We ran B3LYP-D4/C-PCM with no outer waters on [Pd(C₅H₇O₂)(OH)(H₂O)](aq) (square planar, singlet, ligand bound by 2 carbonyl O; ligand, in any protonation state: acetylacetonate) and found that its maximum harmonic vibrational wavenumber is 3799 cm-1. We ran B3LYP-D4/C-PCM with no outer waters on [WF(OH)₅]²⁻(aq) (octahedral coordination, spin triplet) and found that its maximum harmonic vibrational wavenumber is 3789 cm-1. We ran B3LYP-D4/C-PCM with no outer waters on Cu(C₁₀H₁₃N₂O₈)⁻ (aq) (distorted octahedral, doublet, ligand bound by 2 amine N and 4 carboxyl O, protonated at carboxyl O; ligand, in any protonation state: ethylenediaminetetraacetate) and found that its maximum harmonic vibrational wavenumber is 3691 cm-1. When aqueous [Au(C2H3O2)(OH)]⁻ (linear, singlet, ligand bound by 1 carboxyl O; ligand, in any protonation state: acetate) is calculated with B3LYP-D4/C-PCM with no outer waters, the maximum harmonic vibrational wavenumber is 3784 cm-1. When [MoO(NO₃)(OH)₂(H₂O)₂](aq) (distorted octahedral, doublet, ligand bound by 1 O; ligand, in any protonation state: nitrate) is calculated with B3LYP-D4/C-PCM with no outer waters, the maximum harmonic vibrational wavenumber is 3821 cm-1.